Q: What does LAK on r²SCAN geometries give for a Ga atom (bonded to 5 O; 3.89 Å from the defect) at an O vacancy holding one H (charge -1; as H on metal; the missing O was bonded to 1 In and 3 Zn; nearest metals Ga at 1.5 Å, In at 1.8 Å, Zn at 2.5 Å, Zn at 2.6 Å and Zn at 3.3 Å) in amorphous mixed oxide of indium, gallium and zinc in the atomic proportions 1:1:4 (remark: such values missed their lab check; a learned potential made the glass; metals trap two of the electrons, and in HSE06 such forms are almost never as stable as charge +1)?
A: The quadrupole interaction constant C_Q of the ⁷¹Ga nucleus is -15.8 MHz.

Q: What does rev-vdW-DF2 on r²SCAN+rVV10 geometries give for one NH3 molecule in P2O5-SiO2 glass with an atomic ratio Si:P of 8:1 (model composition Si32P4O74) (lowest-energy site in one cell, centered 2.22 Å from the nearest atom of the pristine glass, shortest contact H–O 1.91 Å) (remark: not checked against measurements; the glass is a bond-switching model)?
A: The dissolution energy (referenced to the free gas, negative if favorable) is -0.72 eV.

Q: What does ωB97M-V//ωB97X-D3(BJ) give for gaseous RhF2⁺ (triplet, cation of: rhodium difluoride)?
A: The Eel(quintet) − Eel(triplet) is 0.59 eV.

Q: What does r2SCAN meta-GGA give for the N_C-C_Si associate in 4H-silicon carbide (4H polytype, charge +1, Cs symmetry, local vibrational mode: the 2nd highest of 3) (remark: may lie within the host's longitudinal optical band)?
A: The harmonic isotope shift ν(¹³C) − ν(¹²C) for substitution of the defect C atom is -18.4 1/cm.

Q: What does transition-state theory on r²SCAN+rVV10 give for Al/Al(111), single adatom at a B-type step (remark: this method missed its lab check on barriers; only a scale, as the barrier is under 3 kT)?
A: The terrace hopping rate per path at 250 °C is 4e+11 s⁻¹ and the terrace hopping rate per path at 400 °C is 6.5e+11 s⁻¹.

Q: What does rev-vdW-DF2 give for the surface step CH3C(O)O* + O* → CH2C(O)O* + OH* on the (111) face of molybdenum (remark: not checked against measurements)?
A: The reaction energy with each species adsorbed separately is 0.26 eV.

Q: What does PBE0-D3(BJ)//ωB97X-D3(BJ) give for the gas-phase dissociative ionization e⁻ + ZrCpH → ZrCp⁺ + H + 2 e⁻ (remark: not checked against measurements)?
A: The thermodynamic threshold (T = 0 K) is 8.47 eV.

Task: estimate the GGA-PBEsol result for B-doped wurtzite Al0.75Sc0.25N with B on 8.33% of cation sites ((0001)-oriented film at +2% epitaxial strain, biaxial, one Al32Sc12B4N48 special quasirandom structure, uniform switching through the hexagonal layered (h-BN-type) phase) (remark: the same calculation in r2SCAN+rVV10 missed its lab check; real films switch at far lower fields).
Answer: forward-switching intrinsic Ec, from the steepest gradient of the energy–polarization path 12.7 MV/cm and ideal coercive field from the steepest point of the switching energy profile, backward 14.7 MV/cm

Task: estimate the r2SCAN meta-GGA result for polar orthorhombic (space group No. 29) Hf0.5Zr0.5O2 co-substituted with Y (3.12% of cation sites) and Gd (3.12% of cation sites) plus compensating O-site vacancies (1.56% of O sites) (stress-free boundary conditions, one quasirandom Hf15Zr15YGdO63 simulation cell, whole-cell polarization switching that swaps polar and spacer layers) (remark: the same calculation in r2SCAN+rVV10 missed its lab check; real films switch at far lower fields).
Answer: forward-switching intrinsic Ec, from the steepest gradient of the energy–polarization path 10.7 MV/cm and ideal coercive field from the steepest point of the switching energy profile, backward 8.3 MV/cm

Q: What does r²SCAN+rVV10 give for Co (single atom) / free-standing 1L h-BN with tetravacancy (1 N + 3 adjacent atoms missing) (remark: not checked against measurements; the atom falls into the opening, which then holds it; leaving the opening costs more)?
A: The Eb for penetration through the sheet, from the landing site is 0.00 eV.

Q: What does RPBE + dilute-defect thermodynamics give for Al3Zr (zirconium trialuminide) [Pm-3m] (off-stoichiometric, +0.2 at.% Al) (remark: the same calculation in r2SCAN missed its lab check on diffusion in compounds; a lower path may exist)?
A: The Q2V,eff at 300 °C (E_f,2V + Em,2V) is 2.93 eV.

Task: estimate the r²SCAN-D4//ωB97X-D3(BJ) result for gas-phase dissociative attachment (e + SiF3(OH) → OH⁻ + SiF3) (remark: not checked against measurements).
Answer: thermodynamic threshold (T = 0 K) 4.09 eV

Task: estimate the DFT-LDA result for Hf0.5Zr0.5O2 in the tetragonal P42/nmc structure with Lu replacing 6.25% of the cations, charge-balanced by vacancies on 1.56% of the O sites (-2% biaxial strain relative to the polar phase's (111) plane, lowest-energy orientation for this phase, one Hf15Zr15Lu2O63 SQS cell) (remark: not checked against measurements).
Answer: shortest pseudocubic lattice parameter 5.012 angstrom, bpc (apc ≤ bpc ≤ cpc) 5.018 angstrom and longest pseudocubic lattice parameter 5.103 angstrom

Task: estimate the B3LYP-D4/C-PCM with 12 explicit outer waters result for [TiO(C2H4NO2)(OH)2(H2O)]⁻(aq) (octahedral, singlet, ligand bound by 1 amine N and 1 carboxyl O; ligand, in any protonation state: glycinate).
Answer: average Ti–O(carboxyl) bond length 2.074 angstrom, dav(Ti–N_amine) 2.273 angstrom, Ti–oxo bond length (avg.) 1.688 angstrom, mean titanium–oxygen distance for coordinated OH⁻ 1.914 angstrom, average Ti–OH₂ bond length 2.640 angstrom and number of hydrogen bonds donated to outer-sphere water molecules 6

Q: What does rev-vdW-DF2//r²SCAN+rVV10 give for the reaction Hf(CF3COO)4* + 4 H* (on O) → Hf vacancy holding 4 H + Hf(CF3COO)4(g) at a top Hf atom (originally bonded to 6 O) on unmodified (-111) face of monoclinic-phase HfO2 (1.31 nm^2 surface supercell) (remark: not checked against measurements; a state may be metastable)?
A: The etch product desorption energy is 5.54 eV.

Task: estimate the HSE06 ΔSCF on r²SCAN+rVV10 geometries result for a C atom (bonded to H and 2 C; one of 3 alike) of intact adsorbed MgCp2 on low-cristobalite SiO2 (101) facet terminated by single silanols at 4.9/nm² (θ = 0.61 nm⁻²) (remark: not checked against measurements; partly dissociated, with a bond stretched by over 18%).
Answer: chemical shift of the C 1s binding energy against C with H, 2 C and Mg neighbours in magnesocene vapour -0.82 eV